Simulation summary

Q: What does r2SCAN meta-GGA give for MgAgAu14 (space group P4/mmm)?
A: The optical absorption per unit volume of a small spherical particle in water between 400 and 700 nm is 31 μm²/μm³ and the optical absorption per unit volume of a small spherical particle in water between 700 and 1350 nm is 1.0 μm²/μm³.

Q: What does r2SCAN meta-GGA give for NbPd2Pt (space group I4/mmm)?
A: The imaginary part of the interband dielectric function at 0.5 eV is 18, the imaginary part of the interband dielectric function at 0.75 eV is 16, the imaginary part of the interband dielectric function at 1 eV is 20, the imaginary part of the interband dielectric function at 1.25 eV is 21, the imaginary part of the interband dielectric function at 1.5 eV is 25 and the imaginary part of the interband dielectric function at 2 eV is 29.

Q: What does r2SCAN meta-GGA give for Gd2CCl (space group R-3m)?
A: The per-atom electron population of the occupied Cl(3p) states is 5.4 and the band center ε_3p − E_F of occupied Cl states is -7.17 eV.

Task: estimate the r2SCAN meta-GGA result for La2Ni4GaAs3 (space group P-4m2).
Answer: per-atom electron population of the occupied Ga(4s) states 1.3, band center ε_4s − E_F of occupied Ga states -6.61 eV, per-atom electron population of the occupied Ga(4p) states 2.2, per-atom electron population of the occupied As(4s) states 1.5, band center ε_4s − E_F of occupied As states -11.74 eV and per-atom electron population of the occupied As(4p) states 3.7

Q: What does r2SCAN meta-GGA give for Nb5Mo4Co (space group P4/mmm)?
A: The Bader volume averaged over Nb sites is 15.0 Å^3, the Bader volume averaged over Mo sites is 18.2 Å^3 and the Bader volume averaged over Co sites is 15.4 Å^3.

Task: estimate the HSE06 hybrid DFT result for BaGeReO6 (space group P312).
Answer: maximum absolute local magnetic moment on Re (atomic-sphere integration) 0.45 μB

Q: What does r2SCAN meta-GGA give for ordered Ba0.5Ca0.5AgZn (space group P-3m1)?
A: The ħω_p (intraband, unscreened) is 4.52 eV, the lowest of the three principal unscreened plasma energies is 2.35 eV, the position of the lowest plasmon resonance is 7.26 eV, the quasi-static Q_LSPR (−ε_1/ε_2) at 633 nm is 0.92, the absorptance averaged over the solar spectrum in the opaque limit is 31 % and the light transmittance τ_v of a 10 nm layer is 37 %.

Q: What does r2SCAN meta-GGA give for BaInNbO5 (space group C2/c) (remark: elastically unstable)?
A: The 11 component of the elastic stiffness tensor in Voigt notation is 133 GPa, the 12 component of the elastic stiffness tensor in Voigt notation is 69.2 GPa, the 13 component of the elastic stiffness tensor in Voigt notation is 72.2 GPa, the 22 component of the elastic stiffness tensor in Voigt notation is 187 GPa, the 23 component of the elastic stiffness tensor in Voigt notation is 83.9 GPa and the 33 component of the elastic stiffness tensor in Voigt notation is 212 GPa.